Calculated properties

We ran r2SCAN+D3(BJ) on Ti3S2Se4 in P3m1 and found that its calculated energy gap is 0.00 eV.